Compound & Space group & System & Functional & Result \\
\hline
orthorhombic silver sulfate & - & - & r2SCAN + spin-orbit coupling & undoped electrical conductivity over relaxation time along the a axis at 900 K 0.00032 ×10¹⁸ per Ω m s; ratio of b-axis electrical conductivity to relaxation time at 900 K without doping 0.00033 ×10¹⁸ per Ω m s; c-axis electrical conductivity per relaxation time σ/τ of the undoped material at 900 K 0.00041 ×10¹⁸ per Ω m s \\
BiIn3S6 & P21/m & electrons & HSE06 + spin-orbit coupling & Seebeck coefficient S at T = 900 K and doping concentration 1e+18 cm⁻³ -647 μV/K; Seebeck coefficient S at T = 900 K and doping concentration 1e+19 cm⁻³ -448 μV/K; Seebeck coefficient S at T = 900 K and doping concentration 1e+20 cm⁻³ -250 μV/K; Seebeck coefficient S at T = 900 K and doping concentration 1e+21 cm⁻³ -69 μV/K \\